Simulation summary

According to r2SCAN, a (100)-oriented tetragonal FeCuSb surface [P4/nmm] (terminated by a half layer of FeCuSb over FeCuSb) has a specific surface energy of 0.99 J/m².
According to r2SCAN, a (001)-oriented monoclinic Ba₂ZnO₃ surface [C2/c] (terminated by O over Ba) has a specific surface energy of 0.83 J/m².
According to r2SCAN, a (101)-oriented tetragonal FeCoAl₂ surface [I4/mmm] (terminated by a half layer of Fe over Al) has a specific surface energy of 2.33 J/m².
At the r²SCAN+rVV10 level, the (40-1) surface of Bi2OS2 [C2/m] (ending in half a plane of Bi over S (out of OS), O (out of OS), half a plane of Bi and S) shows a specific surface energy of 0.42 J/m².
According to r2SCAN, a (110)-oriented cubic HoAu surface [Pm-3m] (terminated by HoAu over HoAu) has a specific surface energy of 1.10 J/m².
At the r²SCAN+rVV10 level, a (100)-oriented cubic Ba₄O₃ surface [P-43m] (terminated by a half layer of O over 2 Ba) shows a specific surface energy of 0.30 J/m².
According to r2SCAN, the (1-10) surface of MgSnF4 [P-1] (ending in half a plane of Sn2F2 over F) has a specific surface energy of 0.34 J/m².
At the r2SCAN level, a (001)-oriented monoclinic ordered SrSn₀.₅Ge₀.₅ surface [P2₁/m] (terminated by Sr over Ge) shows a specific surface energy of 0.90 J/m².
According to r2SCAN, a (001)-oriented tetragonal Sc₅SiS₄ surface [I4/m] (terminated by Sc₅SiS₄ over Sc₅SiS₄) has a specific surface energy of 0.69 J/m².
According to r2SCAN, a (010)-oriented orthorhombic SmCoSi₂ surface [Cmcm] (terminated by Si over Sm) has a specific surface energy of 1.73 J/m².
At the r2SCAN level, a (010)-oriented orthorhombic YNiGe₃ surface [Cmmm] (terminated by 2 Ge over Ni) shows a specific surface energy of 1.65 J/m².
According to r2SCAN, a (001)-oriented calcium-ferrite-type CaGa₂O₄ surface [Pnma] (terminated by O over O and 2 Ga) has a specific surface energy of 1.32 J/m².
At the r²SCAN+rVV10 level, the (001) surface of HfSe2S [P21/m] (ending in 2 Se over Hf) shows a specific surface energy of 0.18 J/m².
At the r2SCAN level, a (001)-oriented orthorhombic SrCaPt surface [Pnma] (terminated by Sr over Pt) shows a specific surface energy of 0.60 J/m².
According to r2SCAN, the (31-42) surface of Ba3Y(BO3)3 [R-3] (ending in Ba (out of Ba3B3O4) over O, half a plane of O, half a plane of O, Ba2B3O4 (out of Ba3B3O4) and O) has a specific surface energy of 1.00 J/m².
According to r2SCAN, the (001) surface of CuAu-ordered GaAlN2 [P-4m2] (ending in half a plane of Ga over N) has a specific surface energy of 3.36 J/m².